portlandite slaked lime by evGW0 -> calculated band gap 8.05 eV